PBEsol run on WRe3B8 (space group Imm2), -1.2% biaxial strain in the (001) plane finished: density of states N(E) averaged over approximately E_F ± 0.4 eV = 0.254 states/eV per atom, strain-induced change in total energy = 7.604 meV/atom, half-trace of the in-plane stress tensor (compression negative) = -10.98 GPa
PET-OMat-S (machine-learned potential) run on Cu3In5Sn3Sb (space group Amm2) finished: average volume per atom = 24.7 Å^3/atom
HSEsol run on Ga2CO (space group No. 156) finished: theoretical E_g = 0.00 eV
PBEsol run on GdPtBi (space group No. 131) finished: theoretical density = 12.04 g cm⁻³, mean nearest-neighbour distance = 2.935 Å, length of lattice vector a = 4.649 Å, length of lattice vector c = 7.167 Å, ⟨d⟩ from the Gd site to its 10 NNs = 3.206 Å
MACE-MPA-0 (machine-learned potential) run on Mo2Rh3 (space group No. 164) (remark: without LO-TO splitting) finished: highest optical phonon frequency at Γ = 227 cm^-1
HSE06@PBE run on Li2YBiS4 (space group C2/m) finished: theoretical E_g = 2.63 eV
PBE run on Nb3V2N5 (space group C2/m) (remark: not the ground state) finished: average volume per atom = 10.1 Å^3/atom
r2SCAN run on CdMnO2 (space group No. 166), (0001) in-plane biaxial strain of -1.2% finished: net magnetic moment μ = 1.25 μ_B/atom
PET-OMAD-S+D3(BJ) (machine-learned potential) run on InAl3O6 (space group No. 155), +2% equibiaxial strain in (0001), other strain components zero finished: strain-induced change in total energy = 12.93 meV/atom, half-trace of the in-plane stress tensor (compression negative) = 10.50 GPa
MACE-MPA-0 (machine-learned potential) run on Fe3Co3Si2 (space group No. 160), +1% equibiaxial strain in (0001), other strain components zero finished: strain-induced change in total energy = 3.703 meV/atom, half-trace of the in-plane stress tensor (compression negative) = 5.210 GPa
GFN1-xTB (tight binding) run on Si2C3 (space group No. 160), at 1.5 gigapascals finished: density of states N(E) averaged over approximately E_F ± 0.2 eV = 0.173 states/eV per atom
GFN1-xTB (tight binding) run on SnSi6Ge7 (space group No. 5), (100) in-plane biaxial strain of +0.5% finished: average volume per atom = 23.8 Å^3/atom
PBEsol run on SrGa2 (space group No. 191) finished: theoretical density = 5.030 g cm⁻³, mean nearest-neighbour distance = 2.792 Å, length of lattice vector a = 4.297 Å, length of lattice vector c = 4.688 Å, ⟨d⟩ from the Sr site to its 12 NNs = 3.413 Å [experimental value: a = 4.345 Å (AlB2 type)]
SevenNet-l3i5 (machine-learned potential) run on Cu6PdSn (space group No. 123) (remark: without LO-TO splitting) finished: highest optical phonon frequency at Γ = 224 cm^-1
LDA run on CaGe (space group No. 63) finished: density of states N(E) averaged over approximately E_F ± 0.2 eV = 0.430 states/eV per atom, ⟨v_F⟩ = 4.285 10⁵ m/s
PET-OMAD-S (machine-learned potential) run on In3YAl2N6 (space group No. 8) finished: ΔE_f = -0.67 eV per atom
PBE run on wadsleyite (Mg2SiO4), under uniaxial strain of -0.5% in the [001] direction finished: theoretical minimum direct band gap = 4.758 eV [experimental value: unstrained Mg2SiO4 (forsterite, Pnma): band gap = 8.8 eV]
PBE0@PBE run on Cd3S2Se (space group P3m1), -0.75% biaxial strain in the (0001) plane finished: theoretical E_g = 2.17 eV
PBEsol run on TiSi2O6 (space group No. 5) finished: average volume per atom = 14.7 Å^3/atom
r2SCAN run on body-centered cubic Ta finished: K_0 = 204 GPa [experimental value: bulk modulus = 190 GPa (adiabatic)]
RPBE run on GaBiAl2O6 (space group No. 6) finished: reciprocal of the direction-averaged inverse hole effective mass = 2.610 m0
MACE-MPA-0 (machine-learned potential) run on SmHfSi (space group No. 139) finished: ΔE_f = -0.59 eV per atom
PBE run on TaNbC2 (space group No. 174) finished: average volume per atom = 12.2 Å^3/atom
PBE run on Ti2HfMoSi4 (space group No. 25) finished: ΔE_f = -0.38 eV per atom